{"compound": "BaSn2S5", "space_group": "Pccn", "system": "(001) face, Ba-terminated, with 3 S beneath, from the bulk band edges", "method": "r²SCAN+rVV10", "electron affinity [eV]": 3.57}
{"compound": "AgRuF7", "space_group": "P21/c", "method": "r²SCAN+rVV10", "nearest neighbours (Ru–F) [Å]": 1.83, "nearest neighbours (Ag–F) [Å]": 2.02}
{"compound": "V3Au2", "space_group": "I4/mmm", "system": "isolated Cr impurity", "method": "r2SCAN", "remark": "it replaces Au; with a chemical potential of -0.21 eV for the replaced atom", "heat of solution from its element [eV]": 0.48}
{"compound": "Li2CdSiO4", "space_group": "Pmn21", "system": "(110) face, Cd-terminated, with O beneath, from the bulk band edges", "method": "HSE06", "electron affinity [eV]": 1.97}
{"compound": "Nb2CSe2", "space_group": "R-3m", "method": "r²SCAN+rVV10", "exfoliation energy [meV/Å²]": 23.6, "exfoliation energy [meV/atom]": 45, "exfoliation energy from a better stacking [meV/Å²]": 25.6, "layer states at Fermi level [per eV per atom]": 0.18, "layer work function [eV]": 5.27}
{"compound": "CaCuRhO4", "space_group": "Imma", "system": "(110) face, Ca-terminated, with 2 O beneath and, on the other side, terminated by 2 O, with CuRh beneath", "method": "r2SCAN", "mean surface energy [J/m²]": 1.21, "mean tensile surface stress averaged over directions [N/m]": 0.4}
{"compound": "Mn(H2PO4)2·2H2O", "space_group": "P21/c", "system": "(011) surface, ending in half a plane of H4O2 over O, PO, H, HO, O, half a plane of H4O2 and H", "method": "r²SCAN+U+rVV10", "moment within spheres of topmost atoms (Mn) [μB]": 4.21}
{"compound": "diamond-cubic carbon", "space_group": "Fd-3m", "system": "migration of the In interstitial, 1+ charge state", "method": "HSE06", "remark": "In r2SCAN a form with the displaced host atom further from the guest, or the host further rearranged, lies up to 0.6 eV below the lowest compact form; At the highest saddle the closed shell isn't the lowest electronic state; If the spin changes on the way, to 2 unpaired electrons, the barrier in r2SCAN could be as low as 4.68 eV; If the spin changes on the way, to 2 unpaired electrons, the barrier in HSE06 could be as low as 4.81 eV", "migration barrier (in all three dimensions) [eV]": 4.95}
{"compound": "Ti4GeSi7", "space_group": "P-1", "system": "migration of the Si interstitial, path: the easiest that leads in all three directions", "method": "r²SCAN on a learned potential's paths", "migration barrier in all three directions [eV]": 2.54}
{"compound": "CsBa2Cr2F11", "space_group": "I4/mmm", "system": "(103) surface, ending in half a plane of F over 2 F", "method": "r²SCAN+U", "surface energy [J/m2]": 0.42}
{"compound": "Ba1.5Sr0.5ZnWO6", "space_group": "Fm-3m", "system": "random alloy", "method": "r2SCAN", "mean nearest neighbour distances (Ba–O) [Å]": 2.87, "mean nearest neighbour distances (Sr–O) [Å]": 2.83}
{"compound": "SrCa2O3", "space_group": "P-3m1", "system": "(10-11) face, terminated by half a plane of Sr, with O beneath, from the bulk band edges", "method": "HSE06", "ionization potential [eV]": 4.16}